{"compound": "Pb2F2ClBr", "space_group": "P4mm", "method": "PBEsol", "bulk elastic modulus [GPa]": 49}
{"compound": "ordered Mg0.4Zn0.6Se", "space_group": "R3m", "method": "GW (G₀W₀@r²SCAN)", "calculated Eg^dir [eV]": 2.965}
{"compound": "intermetallic NbVRh4Sn2", "space_group": "Cmmm", "method": "LDA", "remark": "not the ground state; doubtful: it includes the strain energy of another functional's geometry", "formation energy referenced to the I4/mmm phases of VRh2Sn and NbRh2Sn [meV per atom]": 6.509}
{"compound": "indium gallium aluminum nitride InGaAlN3", "space_group": "Pmm2", "method": "r²SCAN", "remark": "without LO-TO splitting", "ω_max(Γ) [1/cm]": 745}
{"compound": "intermetallic Co2Fe", "space_group": "C2/c", "system": "uniaxial [010] strain of +2.4%", "method": "SevenNet-0 (machine-learned potential)", "strain energy Es [meV per atom]": 2.373, "tension-positive uniaxial stress [GPa]": 2.868}
{"compound": "intermetallic AgCu", "space_group": "Pm-3m", "method": "PBEsol", "electronic density of states near the Fermi level (within about 0.2 eV) [states/eV per atom]": 0.287, "average band velocity magnitude at EF [10⁵ m/s]": 12.56, "c11 [GPa]": 137.2, "c12 [GPa]": 138.2, "c44 [GPa]": 82.25, "unscreened plasma energy averaged over polarisation directions [eV]": 9.049}
{"compound": "vanadium molybdenum niobium carbide VMo2NbC4", "space_group": "Cmmm", "method": "optPBE-vdW", "calculated Eg [eV]": 0.0}
{"compound": "TaHf2Se2Te4", "space_group": "P3m1", "method": "rVV10", "bulk elastic modulus [GPa]": 34}
{"compound": "intermetallic Ba2MgBi2", "space_group": "Cmc2_1", "method": "AK13", "me* [m0]": 0.44}
{"compound": "cadmium phosphide CdP2", "space_group": "I4_122", "method": "r²SCAN", "calculated Eg [eV]": 1.0, "observed": "CdP2 (phase not stated): band gap = 2.02 eV"}
{"compound": "Zn5Se4Te", "space_group": "I-4m2", "system": "+2% biaxial strain in the (100) plane", "method": "r²SCAN+D4", "average volume per atom [Å³ per atom]": 24}
{"compound": "Zr4CN", "space_group": "Cmmm", "system": "+2% biaxial strain parallel to (010)", "method": "HSEsol", "frequency of the lowest Γ-point optical mode (negative values denote imaginary frequencies) [1/cm]": 79.31}
{"compound": "MgHfRuRh", "space_group": "F-43m", "method": "PET-MAD-S 1.6 (machine-learned potential)", "bulk elastic modulus [GPa]": 155}
{"compound": "magnesium mercury oxide Mg2HgO3", "space_group": "I4/mmm", "method": "PBEsol", "average volume per atom [Å³ per atom]": 12}
{"compound": "Mg2ZnO3", "space_group": "Immm", "method": "LDA", "mean electronic dielectric constant ε∞": 3.751, "polarization-averaged long-wavelength refractive index": 1.937}
{"compound": "HfZrInAl", "space_group": "P4mm", "method": "r²SCAN", "phonon-limited in-plane resistivity ρab at 300 K [micro-ohm cm]": 15.60, "phonon-induced electrical resistivity in the c direction at 300 K [micro-ohm cm]": 63.91, "electron-phonon coupling strength λ": 0.391, "electronic mean free path at T = 300 K [nm]": 6.444}
{"compound": "Sc2O2Te", "space_group": "P-3m1", "method": "r²SCAN", "mass density [g/cm^3]": 5.218, "mean nearest-neighbour distance [Å]": 2.284, "unit-cell edge length a [Å]": 3.660, "c [Å]": 6.847, "⟨d⟩ from the Te site to its 18 NNs [Å]": 3.340}
{"compound": "ordered VS1.5Se0.5", "space_group": "Pm", "method": "OFR2", "net magnetic moment μ [Bohr magnetons per atom]": 0.3}
{"compound": "barium lead oxide Ba4PbO5", "space_group": "I4", "method": "SCAN+rVV10", "average volume per atom [Å³ per atom]": 20}
{"compound": "BaCuGaSn2", "space_group": "I4mm", "system": "on the lattice of BaPtGaSn2", "method": "PBEsol", "phonon-limited in-plane resistivity ρab at 300 K [micro-ohm cm]": 13.14, "phonon-induced electrical resistivity in the c direction at 300 K [micro-ohm cm]": 30.55, "electron-phonon coupling strength λ": 0.362, "electronic mean free path at T = 300 K [nm]": 10.48}
{"compound": "ordered SrBr1.75Cl0.25", "space_group": "Pm", "method": "TM", "calculated Eg [eV]": 4.6}
{"compound": "ordered Ba2AuAs0.5P0.5", "space_group": "P2/m", "method": "HSE06", "calculated Eg [eV]": 1.2}
{"compound": "Sc4AsSe3", "space_group": "Cmmm", "system": "+2% biaxial strain in the (001) plane", "method": "r²SCAN", "distance from Se to its farthest first-shell neighbor [Å]": 2.904, "(001) out-of-plane strain [%]": -1.368}
{"compound": "intermetallic LuScZnIn", "space_group": "I4/mmm", "system": "-1.5% biaxial strain parallel to (110)", "method": "r²SCAN+SOC", "electronic density of states near the Fermi level (within about 0.2 eV) [states/eV per atom]": 0.619, "strain energy Es [meV per atom]": 2.587, "avg. in-plane stress (+ = tension) [GPa]": -1.345}
{"compound": "ordered ScGa0.5Al0.5", "space_group": "Pmma", "method": "PBEsol", "frequency of the lowest Γ-point optical mode (negative values denote imaginary frequencies) [1/cm]": 39.38, "electron-phonon coupling strength λ": 0.197, "electronic mean free path at T = 300 K [nm]": 9.646}
{"compound": "zinc molybdenum nitride ZnMoN2", "space_group": "P6_3/mmc", "system": "-1.5% biaxial strain parallel to (10-10)", "method": "PET-MAD-S 1.6+D3(BJ) (machine-learned potential)", "strain energy Es [meV per atom]": 8.360, "avg. in-plane stress (+ = tension) [GPa]": -9.432}
{"compound": "aluminum vanadium oxide AlVO4", "space_group": "C2/m", "method": "HSE06", "frequency of the lowest Γ-point optical mode (negative values denote imaginary frequencies) [1/cm]": 104.9}
{"compound": "KSrRhH6", "space_group": "F-43m", "method": "RS-DDH", "calculated Eg^dir [eV]": 5.637}
{"compound": "SnSiSe4", "space_group": "P-1", "method": "rVV10", "remark": "doubtful: it relaxed to a cell whose proportions differ from the given one's by over 8%", "calculated Eg [eV]": 0.0}
{"compound": "4H-SiC", "method": "PBEsol", "frequency of the lowest Γ-point optical mode (negative values denote imaginary frequencies) [1/cm]": 187.8}
{"compound": "scandium sulfide Sc2S3", "space_group": "R-3", "system": "at 1.5 GPa", "method": "r²SCAN", "remark": "without LO-TO splitting", "ω_max(Γ) [1/cm]": 362}
{"compound": "intermetallic AlAu", "space_group": "Cm", "method": "BEEF-vdW", "calculated Eg [eV]": 0.0, "observed": "AlAu (monoclinic B31, P21/m): band gap = 0 eV (metallic, no gap)"}